Computed values

Compound; System; Method; Remark; O 1s core ionization energy (relative to the vacuum level of the surface with no adsorbate, calibrated using one experimental peak) [eV]; O 1s relative binding energy (substrate line set to zero) [eV]
a-SiO2 functionalized with OH at 4.1 groups/nm²; "surface O atom (bonded to Si, and to Al of the adsorbate; 0.4 Å below the adsorbate-free surface's top heavy atom) beside reacted Al(NMe2)3 (turned into C6H20AlN3 (with H2 from the slab, on O)), surface concentration Γ = 0.69 nm⁻²"; PBEsol ΔSCF on r²SCAN+rVV10 geometries; "its lab check passed, but had no case like this; one small patch, and a learned potential made the glass; the surface is metastable, as it has a lower form; other products may be lower"; 537.30; -0.86